CaPtWO6 (space group P312) | LDA | elastic constant C13: 86.97 GPa | elastic constant C33: 112.3 GPa | elastic constant C44: 50.09 GPa | Hill-averaged Poisson ratio: 0.329 | longitudinal sound velocity vl (polycrystalline): 4.827 km/s | vt (polycrystal): 2.437 km/s